Calculated properties

Calculations on HfTa2Mo2C5 in C2/m with DFT (PBE) yield a lowest optical phonon at the zone centre (negative if imaginary) of 83.75 cm⁻¹.
Calculations on a sheet of NiGaS2Cl2 with DFT-LDA yield a density of states within about 0.4 eV of the Fermi level of 0.407 states/eV per atom and a largest spin moment on one atom of 0.000 μB.
Calculations on a (111) film of TiH2 (about 8 Å thick) with optB86b-vdW yield a density of states within about 0.2 eV of the Fermi level of 0.761 states/eV per atom.
Calculations on Sn substituting for Ga in CuGaS2 in R-3m (1 in 7) with r2SCAN meta-GGA yield a lattice constant a of 3.558 Å, a lattice constant c of 17.48 Å, a mean distance from the doped site to its 6 nearest neighbours of 2.624 Å and a change in volume per atom of 2.312 %.
With MACE-MPA-0 (machine-learned potential), we obtain for Y4Hf3SnO14 in R-3m a volume of 13 Å³ per atom.
With DFT (PBEsol), we obtain for a neutral Te monovacancy (V_Te) (next to 4 Mg) in MgCdZnTe3 in P3m1 (supercell size: 48 atoms, reference: pure elements) a formation energy of 3.3 eV.
With DFT (PBE), we obtain for the ordered Ta0.5Nb0.5As0.5P0.5 (11-20) surface in P3m1 (6.7 Å slab) a surface energy of 2.1 J/m².
Calculations on Li2AgP in P63/mmc with DFT (PBEsol) yield a formation energy of -0.5 eV per atom.